First-principles data

## TmRu2 (P63/mmc)
DFT-LDA results
spin-fluctuation repulsion μs: 0.22